First-principles data

Within RPBE, Sc₂AlBP₄ (Pm, no. 6) is found to have a volume of 20.1 A^3/atom.